Q: What does PBEsol ΔSCF on r2SCAN+rVV10 geometries give for a surface Ru atom (bonded to O and 9 Ru, and to C of the adsorbate; 1.1 Å below the adsorbate-free surface's top heavy atom) beside intact adsorbed butanal on Ru(0001)-(2×2) with 0.25 ML of O in hcp sites (coverage 0.99 per nm²) (remark: its lab check passed, but had no case like this)?
A: The core-level Ru 3d5/2 binding energy (from the Fermi level, calibrated to one measured line) is 279.99 eV and the core-level Ru 3d5/2 binding-energy shift (relative to the substrate's own line) is 0.00 eV.